DFT results

Mg2Cd2STe3 (Cm)
functional: HSEsol
shear sound speed (polycrystalline): 1.798 km s⁻¹
Debye temperature derived from elastic moduli: 192.3 K

Nb3CuN (Pm-3m)
functional: GGA-PBEsol
near-Fermi-level density of states (DOS, window half-width ≈ 0.2 eV): 0.872 states/eV per atom
modulus of rigidity (Hill average): 73.32 GPa
E_Hill: 198.2 GPa
elastic constant C11: 358.9 GPa
elastic constant C12: 154.4 GPa
elastic constant C44: 58.55 GPa

ScAgCd2 (Fm-3m), +1.6% biaxial strain in the (111) plane
functional: HSE
remark: without LO-TO splitting
highest phonon wavenumber at q = 0 (without LO–TO splitting): 207 cm-1

Ta3In (P4/mmm, #123)
functional: optB88-vdW
bulk modulus: 155 GPa

L12 Ni3Pd (Pm-3m, #221)
functional: HSE
bulk modulus: 131 GPa

AgF (P63/mmc, #194)
functional: vdW-DF3-opt1
remark: without LO-TO splitting
highest phonon wavenumber at q = 0 (without LO–TO splitting): 329 cm-1

NbSn3S8 (P-3m1, #164)
functional: HSE06+D3(BJ)
frequency of the lowest Γ-point optical mode (negative values denote imaginary frequencies): -71.39 cm-1

ordered Ga0.25Al0.75Sb0.25As0.75 (R3m, #160), -3.6% uniaxial strain along [1-100]
functional: PET-OMAD-S (machine-learned potential)
strain-induced change in total energy: 8.540 meV per atom
axial stress under uniaxial loading (tensile positive): -3.085 GPa

SrNiP (P-6m2, #187)
functional: LAK
near-Fermi-level density of states (DOS, window half-width ≈ 0.2 eV): 0.614 states/eV per atom
⟨v_F⟩: 4.340 10⁵ m/s

Li2RuIn (F-43m, #216)
functional: AM05
near-Fermi-level density of states (DOS, window half-width ≈ 0.2 eV): 0.523 states/eV per atom
⟨v_F⟩: 4.371 10⁵ m/s

ZrSe2Br2 (C2/m, #12)
functional: r²SCAN+D3(BJ)
calculated band gap: 1.38 eV

LiHgI3 (C2/m, #12)
functional: r²SCAN
average high-frequency dielectric constant: 4.828
zero-frequency electronic refractive index (directional average): 2.197

fluorite-type SrCl2 (Fm-3m, #225), -4.5% biaxial strain in the (001) plane
functional: optB88-vdW
strain-induced change in total energy: 31.97 meV per atom
average of the two in-plane principal stresses (tension taken as positive): -4.241 GPa

ordered Mg0.4Hg0.2Zn0.4Te (R3m, #160), at 0.5 GPa
functional: MN12-SX
calculated smallest valence-to-conduction band gap at the same k-point: 1.439 eV

Sr2AlAsO6 (Fm-3m, #225)
functional: r²SCAN
static dielectric constant ε_0: 17.1

Sn3Pb3Si4Ge2 (Cm)
functional: GGA-PBEsol
ΔH_f: 0.22 eV/atom